DFT results

| Formula | Space group | Case | Functional | Result |
|---|---|---|---|---|
| TiNbRu2 | P4/mmm | - | WC | density of states within about 0.4 eV of the Fermi level 0.826 states/eV per atom |
| Fe2Pt3Ni3 | Pmm2 | Pd_Pt (site 2 of 2), 16.7% Pd substitution | LDA | density of states within about 0.4 eV of the Fermi level 1.046 states/eV per atom; spin polarisation near the Fermi level -47.40 %; net spin moment of the cell 18.13 μB; largest spin moment on one atom 2.929 μB |
| CoNi3Si4 | Pm | neutral Va_Ni (site 1 of 3), supercell of 32 atoms | GGA-PBE | density of states within about 0.4 eV of the Fermi level 0.288 states/eV per atom |
| TiVSi4 | P2/c | - | GGA-PBE | density of states within about 0.4 eV of the Fermi level 0.369 states/eV per atom |
| MgAu2PbSn2 | R3m | - | r²SCAN | density of states within about 0.4 eV of the Fermi level 0.394 states/eV per atom |
| SnGe3 | R3m | neutral Sn vacancy, 28-atom cell | r²SCAN | density of states within about 0.4 eV of the Fermi level 0.227 states/eV per atom |
| Si2CGe | R3m | - | GGA-PBEsol | density of states within about 0.4 eV of the Fermi level 0.215 states/eV per atom |
| HfNbS4 | P-3m1 | neutral Va_Hf, supercell of 24 atoms | r2SCAN+D3(BJ) | density of states within about 0.4 eV of the Fermi level 0.652 states/eV per atom |
| zirconium carbosulfide MAX phase | P63/mmc | N_C, 25% N substitution | LDA | density of states within about 0.4 eV of the Fermi level 0.294 states/eV per atom |
| WTiIr2O8 | Immm | - | GGA-PBE | density of states within about 0.4 eV of the Fermi level 0.336 states/eV per atom |
| monoclinic trinickel tetraselenide | - | S_Se (5-fold site), 25% S substitution | r²SCAN | density of states within about 0.4 eV of the Fermi level 0.622 states/eV per atom |
| CoCu2Al | P4mm | Mn substituting for Cu (next to 2 Al, 4 Co and 8 Cu), 1 in 16 | GGA-PBEsol | density of states within about 0.4 eV of the Fermi level 0.569 states/eV per atom; spin polarisation near the Fermi level -1.52 %; net spin moment of the cell 5.932 μB; largest spin moment on one atom 3.131 μB |